Calculated properties

## RhSi2Ti2 (#127)
r2SCAN meta-GGA results
Vzz at the Ti nucleus: -2.95 ×10²¹ V/m²
(Vxx − Vyy)/Vzz at the Ti site: 0.45
modulus of the titanium nuclear quadrupole coupling e²Qq/h: 17.6 MHz
highest nuclear quadrupole resonance frequency of titanium: 3.70 MHz
Vzz at the Rh nucleus: -4.96 ×10²¹ V/m²
(Vxx − Vyy)/Vzz at the Rh site: 0.00

## Cl8Pb3V (#21)
r2SCAN+U+rVV10 results
hole effective density of states (Nv) at 300 K: 1.1e+20 cm⁻³
splitting between the top valence band and the next same-spin band: 0.03 eV
absolute energy difference between the majority- and minority-spin VBMs: 1.23 eV

## PbTe3 (#139)
r2SCAN+rVV10 results
DOS at EF with SOC: 0.43 per eV per atom

## CdUTiO6 (P-31c)
r2SCAN meta-GGA results
mean Bader effective charge QB of Cd: 1.43 e
mean Bader effective charge QB of U: 2.98 e
mean Bader effective charge QB of Ti: 2.31 e
mean Bader effective charge QB of O: -1.12 e